According to PET-MAD-S 1.6 (machine-learned potential), a neutral Pt vacancy in PtAgF6 [P-31c] (48-atom cell, from the pure elements) has a defect formation energy of 7.99 eV.
According to r2SCAN+rVV10, a neutral Fe vacancy (next to 4 Fe and 8 Mn) in Mn5Fe3 [Cmmm] (32-atom cell, Mn-rich) (remark: doubtful: it includes the strain energy of another functional's geometry) has a defect formation energy of 2.12 eV.
According to PBEsol+D3(BJ), a neutral Al vacancy (site 3 of 3) in MgLa2Zn3Al4 [P-4m2] (30-atom cell, from the pure elements) (remark: doubtful: it includes the strain energy of another functional's geometry) has a defect formation energy of 1.30 eV.
At the PBEsol level, a neutral missing Ir atom in orthorhombic SrCa2Ir [Cmcm, #63] (24 atoms per supercell, pure elements as reference) shows a defect formation energy of 0.99 eV.
According to r²SCAN, a neutral missing Cu atom in tetragonal YCu2Ga2 [I4/mmm, #139] (25 atoms per supercell, pure elements as reference) has a defect formation energy of 0.80 eV.
At the r2SCAN+D3(BJ) level, a neutral missing Al atom in orthorhombic In2Al2NAs3 [Amm2, #38] (32 atoms per supercell, pure elements as reference) shows a defect formation energy of 3.63 eV.
According to rev-vdW-DF2, a neutral Nb antisite on the W site (site 3 of 3) in trigonal NbW3S5Se3 [P3m1, #156] (36 atoms per supercell, pure elements as reference) has a defect formation energy of -0.81 eV.
According to SevenNet-l3i5 (machine-learned potential), a neutral missing Mg atom in trigonal MgCuSi [P31m, #157] (27 atoms per supercell, pure elements as reference) has a defect formation energy of 1.42 eV.
According to PBEsol, a neutral Se vacancy (site 2 of 6) in Ge8SSe6Te [P1] (32-atom cell, from the pure elements) (remark: doubtful) has a defect formation energy of 2.54 eV.
According to r²SCAN, a neutral missing Al atom (site 2 of 4) in monoclinic Ga2Al4P3As3 [Pm, #6] (24 atoms per supercell, pure elements as reference) has a defect formation energy of 4.52 eV.
According to r²SCAN, a neutral Y vacancy in YGaGe [P3m1] (24-atom cell, from the pure elements) has a defect formation energy of 3.08 eV.
According to SCAN+rVV10, a neutral P vacancy (site 3 of 3) in In6NP5 [Pmm2] (24-atom cell, from the pure elements) (remark: doubtful: it includes the strain energy of another functional's geometry) has a defect formation energy of 2.53 eV.
According to PET-OMat-S (machine-learned potential), a neutral Pd vacancy (11-fold site) in MnPd5As [P4/mmm] (28-atom cell, from the pure elements) has a defect formation energy of 1.28 eV.
According to SevenNet-l3i5 (machine-learned potential), a neutral Co antisite on the Ag site in cubic NbCo4Ag [F-43m, #216] (24 atoms per supercell, pure elements as reference) has a defect formation energy of -0.39 eV.
At the MACE-MPA-0 (machine-learned potential) level, a neutral missing O atom in cubic Ca2BiO4 [Fd-3m, #227] (56 atoms per supercell, pure elements as reference) shows a defect formation energy of 1.32 eV.
According to PBEsol, a neutral missing Ti atom in tetragonal TiMnAl2 [P4/mmm, #123] (32 atoms per supercell, pure elements as reference) has a defect formation energy of 2.03 eV.
At the WC level, a neutral Ni antisite on the Ti site in cubic ordered Hf0.25Ti0.75NiSi [P-43m, #215] (24 atoms per supercell, pure elements as reference) (remark: doubtful: it includes the strain energy of another functional's geometry) shows a defect formation energy of 3.83 eV.
According to PET-OMAD-S (machine-learned potential), a neutral P-on-As antisite (site 1 of 2) in Y8As4PSe3 [R-3m] (32-atom cell, from the pure elements) has a defect formation energy of -0.16 eV.
According to SevenNet-0 (machine-learned potential), a neutral Fe-on-Si antisite (next to 1 Fe, 6 Mn and 6 Si) in Mn3FeSi4 [R3] (32-atom cell, from the pure elements) has a defect formation energy of 1.45 eV.
According to MS0, a neutral missing In atom (site 7 of 7) in monoclinic ordered In0.875Ga0.125P0.75As0.25 [Pm, #6] (32 atoms per supercell, pure elements as reference) (remark: doubtful: it includes the strain energy of another functional's geometry) has a defect formation energy of 3.90 eV.
At the HSE06 level, a neutral missing Ba atom in hexagonal BaCuBi [P63/mmc, #194] (24 atoms per supercell, pure elements as reference) (remark: doubtful: it includes the strain energy of another functional's geometry) shows a defect formation energy of 3.87 eV.
According to PBEsol, a neutral In vacancy (site 1 of 4) in In5Al3N8 [Pm] (32-atom cell, from the pure elements) has a defect formation energy of 6.15 eV.
At the r²SCAN level, a neutral Ti antisite on the Nb site (next to 4 Cu, 8 Nb and 2 Ti) in tetragonal TiNb2Cu [P4mm, #99] (32 atoms per supercell, pure elements as reference) shows a defect formation energy of -0.20 eV.
According to PET-OMat-S (machine-learned potential), a neutral Pt antisite on the Y site in tetragonal MgYPt6 [P4/mmm, #123] (32 atoms per supercell, pure elements as reference) has a defect formation energy of 4.10 eV.